First-principles data

rev-vdW-DF2 on r2SCAN+rVV10 geometries run on amorphous GeS2, one triplet O2 molecule, at one cell's bottleneck, centred 2.62 Å from the nearest atom of the undisturbed glass, closest contact O to S 2.84 Å (remark: not checked against measurements; a learned potential made the glass; the search can miss sites where the gas takes an electron or reacts; the top is approximate, as no saddle converged) finished: barrier to permeation (highest point of the easiest path through the glass, relative to the free gas) = 0.28 eV, barrier to diffusion (highest point of the easiest path through the glass, relative to the lowest site) = 0.50 eV